Simulation summary

Calculations on polar orthorhombic (Pca21) HfO2 with uncompensated vacancies on 1.56% of the O sites (clamped to the polar phase's (001) plane at -2% biaxial strain, in its own lowest orientation, Hf32O63 cell) with r2SCAN+rVV10 (remark: not checked against measurements) yield a minimum pseudocubic lattice parameter of 4.916 Å, an intermediate edge length of the pseudocubic cell of 5.125 Å and a longest cell edge in the pseudocubic setting of 5.245 Å.
Calculations on antipolar orthorhombic (Pbca) Hf0.5Zr0.5O2 doped with 6.25 cat.% Gd, charge-compensated by oxygen vacancies on 1.56% of the O sites (εxx = εyy = -3% referred to the polar phase's (001) plane, this phase's own lowest-energy orientation, one SQS realization, Hf15Zr15Gd2O63) with LDA (remark: not checked against measurements) yield a minimum pseudocubic lattice parameter of 4.865 Å, an intermediate edge length of the pseudocubic cell of 5.056 Å and a longest cell edge in the pseudocubic setting of 5.260 Å.
Calculations on Te-doped tetragonal Hf0.5Zr0.5O2 (P42/nmc) with 12.5% of the cation sites substituted (zero pressure, one Hf14Zr14Te4O64 SQS) with LDA (remark: not checked against measurements; the tetragonal cell is distorted, and is tetragonal only on average) yield a minimum pseudocubic lattice parameter of 5.071 Å, an intermediate edge length of the pseudocubic cell of 5.082 Å and a longest cell edge in the pseudocubic setting of 5.155 Å.
With r2SCAN+rVV10, we obtain for Y-doped tetragonal (P42/nmc) HfO2 with Y on 12.5% of cation sites and compensating vacancies on 3.12% of O sites (εxx = εyy = 0% referred to the polar phase's (001) plane, this phase's own lowest-energy orientation, one SQS realization, Hf28Y4O62) (remark: not checked against measurements; the tetragonal cell is distorted, and is tetragonal only on average) a minimum pseudocubic lattice parameter of 5.057 Å, an intermediate edge length of the pseudocubic cell of 5.099 Å and a longest cell edge in the pseudocubic setting of 5.244 Å.
Calculations on t-HfO2 (space group P42/nmc) co-doped with 6.25% Y and 3.12% Ce on cation sites plus 1.56% compensating V_O per O site (zero pressure, one Hf29Y2CeO63 SQS) with r²SCAN (remark: the tetragonal cell has distorted in this method) yield a minimum pseudocubic lattice parameter of 5.107 Å, an intermediate edge length of the pseudocubic cell of 5.111 Å and a longest cell edge in the pseudocubic setting of 5.199 Å.
With LDA, we obtain for the monoclinic P21/c phase of ZrO2 with 6.25 cat.% Ge and an uncompensated O-vacancy site fraction of 3.12% (zero pressure, one Zr30Ge2O62 SQS) (remark: not checked against measurements) a minimum pseudocubic lattice parameter of 5.091 Å, an intermediate edge length of the pseudocubic cell of 5.162 Å and a longest cell edge in the pseudocubic setting of 5.265 Å.
With r2SCAN+rVV10, we obtain for monoclinic (P21/c) HfO2 with Si on 6.25% of the cation sites (clamped to the polar phase's (001) plane at -3% biaxial strain, in its own lowest orientation, one quasi-random Hf30Si2O64 cell) (remark: not checked against measurements) a minimum pseudocubic lattice parameter of 4.838 Å, an intermediate edge length of the pseudocubic cell of 5.112 Å and a longest cell edge in the pseudocubic setting of 5.360 Å.
With HSE06, we obtain for P21/c-phase Hf0.5Zr0.5O2 with 3.12% of the cation sites taken by Y and 1.56% of the anion sites taken by H (zero pressure, one Zr16Hf15YO63H SQS) (remark: not checked against measurements) a minimum pseudocubic lattice parameter of 5.148 Å, an intermediate edge length of the pseudocubic cell of 5.188 Å and a longest cell edge in the pseudocubic setting of 5.320 Å.
Calculations on Lu/Nb-codoped HfO2 in the antipolar Pbca phase, 6.25 cation% Lu and 6.25 cation% Nb (zero pressure, one Hf28Lu2Nb2O64 SQS) with LDA (remark: not checked against measurements) yield a minimum pseudocubic lattice parameter of 4.951 Å, an intermediate edge length of the pseudocubic cell of 5.006 Å and a longest cell edge in the pseudocubic setting of 5.178 Å.
Calculations on antipolar orthorhombic (Pbca) HfO2 with Y on 18.8% of the cation sites and compensating vacancies on 4.69% of the O sites (stress-free, one quasi-random Hf26Y6O61 cell) with r²SCAN (remark: a more distorted form of the stress-free antipolar phase is lower) yield a minimum pseudocubic lattice parameter of 5.086 Å, an intermediate edge length of the pseudocubic cell of 5.135 Å and a longest cell edge in the pseudocubic setting of 5.252 Å.
Calculations on Y/Ta co-substituted Hf0.5Zr0.5O2 (monoclinic, P21/c) with cation fractions of 12.5% and 12.5%, respectively (zero pressure, one Hf12Zr12Y4Ta4O64 SQS) with HSE06 (remark: not checked against measurements) yield a minimum pseudocubic lattice parameter of 5.153 Å, an intermediate edge length of the pseudocubic cell of 5.201 Å and a longest cell edge in the pseudocubic setting of 5.328 Å.
Calculations on antipolar orthorhombic (Pbca) Hf0.5Zr0.5O2 with N on 9.38% of the anion sites and compensating vacancies on 4.69% of the O sites (stress-free, one quasi-random Hf16Zr16O55N6 cell) with r2SCAN+rVV10 (remark: not checked against measurements) yield a minimum pseudocubic lattice parameter of 5.045 Å, an intermediate edge length of the pseudocubic cell of 5.120 Å and a longest cell edge in the pseudocubic setting of 5.189 Å.
Calculations on antipolar orthorhombic (Pbca) HfO2 doped with 12.5 cat.% Sc, charge-compensated by oxygen vacancies on 3.12% of the O sites (zero pressure, one Hf28Sc4O62 SQS) with r²SCAN (remark: not checked against measurements) yield a minimum pseudocubic lattice parameter of 5.016 Å, an intermediate edge length of the pseudocubic cell of 5.079 Å and a longest cell edge in the pseudocubic setting of 5.217 Å.
Calculations on orthorhombic antipolar ZrO2 (space group No. 61, Pbca) containing silicon on 6.25% of its cation sites (εxx = εyy = -2% referred to the polar phase's (111) plane, this phase's own lowest-energy orientation, one SQS realization, Zr30Si2O64) with r²SCAN (remark: not checked against measurements) yield a minimum pseudocubic lattice parameter of 5.019 Å, an intermediate edge length of the pseudocubic cell of 5.086 Å and a longest cell edge in the pseudocubic setting of 5.215 Å.
Calculations on Y,Ga-codoped m-Hf0.5Zr0.5O2 (P21/c), 6.25% Y and 6.25% Ga per cation site, compensating V_O on 3.12% of O sites (zero pressure, one Hf14Zr14Y2Ga2O62 SQS) with HSE06 (remark: not checked against measurements) yield a minimum pseudocubic lattice parameter of 5.153 Å, an intermediate edge length of the pseudocubic cell of 5.177 Å and a longest cell edge in the pseudocubic setting of 5.316 Å.
Calculations on Hf0.5Zr0.5O2:Y (Pca2₁, 6.25% cation-site substitution, 1.56% of O sites vacant for charge balance) (εxx = εyy = 0% referred to the polar phase's (001) plane, this phase's own lowest-energy orientation, one SQS realization, Hf15Zr15Y2O63) with PBEsol (remark: not checked against measurements) yield a minimum pseudocubic lattice parameter of 5.050 Å, an intermediate edge length of the pseudocubic cell of 5.084 Å and a longest cell edge in the pseudocubic setting of 5.253 Å.
Calculations on non-polar orthorhombic (Pbcn) HfO2 with N on 6.25% of the anion sites and compensating vacancies on 3.12% of the O sites (stress-free, Hf32O58N4 cell) with r²SCAN (remark: not checked against measurements) yield a minimum pseudocubic lattice parameter of 4.955 Å, an intermediate edge length of the pseudocubic cell of 5.227 Å and a longest cell edge in the pseudocubic setting of 5.680 Å.
With PBEsol, we obtain for Mo-doped monoclinic ZrO2 (P21/c) with 12.5% of cation sites doped and charge-compensating cation vacancies on 6.25% of cation sites (zero pressure, one Zr26Mo4O64 SQS) (remark: not checked against measurements) a minimum pseudocubic lattice parameter of 5.088 Å, an intermediate edge length of the pseudocubic cell of 5.182 Å and a longest cell edge in the pseudocubic setting of 5.318 Å.
With r²SCAN, we obtain for Gd/Ti co-doped Hf0.5Zr0.5O2 (6.25/3.12 cat.%, antipolar o-phase, Pbca) with 1.56% of its O sites vacant for charge balance (zero pressure, one Zr15Hf14Gd2TiO63 SQS) (remark: not checked against measurements) a minimum pseudocubic lattice parameter of 5.059 Å, an intermediate edge length of the pseudocubic cell of 5.090 Å and a longest cell edge in the pseudocubic setting of 5.264 Å.
With PBEsol, we obtain for polar orthorhombic (Pca21) Hf0.5Zr0.5O2 with Si on 6.25% of the cation sites (clamped to the polar phase's (111) plane at -2% biaxial strain, in its own lowest orientation, one quasi-random Hf15Zr15Si2O64 cell) (remark: not checked against measurements) a minimum pseudocubic lattice parameter of 4.969 Å, an intermediate edge length of the pseudocubic cell of 5.004 Å and a longest cell edge in the pseudocubic setting of 5.252 Å.
With r²SCAN, we obtain for Ce-doped monoclinic Hf0.5Zr0.5O2 (P21/c) with 9.38% of cation sites substituted (zero pressure, one Zr15Hf14Ce3O64 SQS) a minimum pseudocubic lattice parameter of 5.184 Å, an intermediate edge length of the pseudocubic cell of 5.224 Å and a longest cell edge in the pseudocubic setting of 5.365 Å.
Calculations on O-deficient, Y-doped monoclinic Hf0.5Zr0.5O2 (P21/c), 12.5% of cation sites holding Y and 3.12% of O sites empty for charge neutrality (εxx = εyy = +2% referred to the polar phase's (001) plane, this phase's own lowest-energy orientation, one SQS realization, Hf14Zr14Y4O62) with LDA (remark: not checked against measurements) yield a minimum pseudocubic lattice parameter of 5.125 Å, an intermediate edge length of the pseudocubic cell of 5.137 Å and a longest cell edge in the pseudocubic setting of 5.299 Å.
With LDA, we obtain for ZrO2:Gd (Pca2₁, 6.25% cation-site substitution, 1.56% of O sites vacant for charge balance) (εxx = εyy = +1% referred to the polar phase's (001) plane, this phase's own lowest-energy orientation, one SQS realization, Zr30Gd2O63) (remark: not checked against measurements) a minimum pseudocubic lattice parameter of 5.014 Å, an intermediate edge length of the pseudocubic cell of 5.093 Å and a longest cell edge in the pseudocubic setting of 5.268 Å.
With PBEsol, we obtain for Sr-doped tetragonal (P42/nmc) ZrO2 with Sr on 3.12% of cation sites and compensating vacancies on 1.56% of O sites (εxx = εyy = 0% referred to the polar phase's (111) plane, this phase's own lowest-energy orientation, one SQS realization, Zr31SrO63) (remark: not checked against measurements) a minimum pseudocubic lattice parameter of 5.091 Å, an intermediate edge length of the pseudocubic cell of 5.095 Å and a longest cell edge in the pseudocubic setting of 5.190 Å.
With LDA, we obtain for Si-doped tetragonal HfO2 (P42/nmc) with 9.38% of the cation sites substituted (zero pressure, one Hf29Si3O64 SQS) (remark: not checked against measurements; the tetragonal cell is distorted, and is tetragonal only on average) a minimum pseudocubic lattice parameter of 4.969 Å, an intermediate edge length of the pseudocubic cell of 4.979 Å and a longest cell edge in the pseudocubic setting of 5.146 Å.
With LDA, we obtain for tetragonal (P42/nmc) Hf0.5Zr0.5O2 doped with Mg on 3.12% of the cation sites, with compensating vacancies on 1.56% and uncompensated vacancies on 3.12% of the O sites (zero pressure, one Zr16Hf15MgO61 SQS) (remark: not checked against measurements; the tetragonal cell is distorted, and is tetragonal only on average) a minimum pseudocubic lattice parameter of 5.023 Å, an intermediate edge length of the pseudocubic cell of 5.034 Å and a longest cell edge in the pseudocubic setting of 5.089 Å.
With r²SCAN, we obtain for antipolar orthorhombic Pbca ZrO2 (lattice-matched to the polar phase's (111) plane under +2% biaxial strain, in its own preferred orientation by energy) (remark: not checked against measurements) a minimum pseudocubic lattice parameter of 5.098 Å, an intermediate edge length of the pseudocubic cell of 5.135 Å and a longest cell edge in the pseudocubic setting of 5.318 Å.
Calculations on germanium-doped ZrO2 in the polar Pca2_1 phase, Ge on 6.25% of cation sites (εxx = εyy = 0% referred to the polar phase's (001) plane, this phase's own lowest-energy orientation, one SQS realization, Zr30Ge2O64) with r2SCAN+rVV10 (remark: not checked against measurements) yield a minimum pseudocubic lattice parameter of 5.042 Å, an intermediate edge length of the pseudocubic cell of 5.069 Å and a longest cell edge in the pseudocubic setting of 5.296 Å.
Calculations on P21/c-phase ZrO2 with 3.12% of the cation sites taken by Sc and 1.56% of the anion sites taken by Cl (zero pressure, one Zr31ScO63Cl SQS) with r2SCAN+rVV10 (remark: not checked against measurements) yield a minimum pseudocubic lattice parameter of 5.130 Å, an intermediate edge length of the pseudocubic cell of 5.259 Å and a longest cell edge in the pseudocubic setting of 5.259 Å.
Calculations on polar orthorhombic (Pca21) ZrO2 with Mg on 3.12% of the cation sites and compensating vacancies on 1.56% of the O sites (clamped to the polar phase's (111) plane at +2% biaxial strain, in its own lowest orientation, one quasi-random Zr31MgO63 cell) with LDA (remark: not checked against measurements) yield a minimum pseudocubic lattice parameter of 5.059 Å, an intermediate edge length of the pseudocubic cell of 5.067 Å and a longest cell edge in the pseudocubic setting of 5.244 Å.
With r2SCAN+rVV10, we obtain for m-phase ZrO2 (space group P21/c) with 12.5% Si on the cation sublattice in a clustered, adjacent-site configuration (Zr28Si4O64 cell at its equilibrium lattice parameters) (remark: not checked against measurements; the monoclinic phase is strongly distorted) a minimum pseudocubic lattice parameter of 5.093 Å, an intermediate edge length of the pseudocubic cell of 5.098 Å and a longest cell edge in the pseudocubic setting of 5.372 Å.
Calculations on antipolar orthorhombic (Pbca) ZrO2 doped with 6.25 cat.% Y, charge-compensated by oxygen vacancies on 1.56% of the O sites (εxx = εyy = -3% referred to the polar phase's (001) plane, this phase's own lowest-energy orientation, one SQS realization, Zr30Y2O63) with r²SCAN (remark: not checked against measurements) yield a minimum pseudocubic lattice parameter of 4.935 Å, an intermediate edge length of the pseudocubic cell of 5.137 Å and a longest cell edge in the pseudocubic setting of 5.332 Å.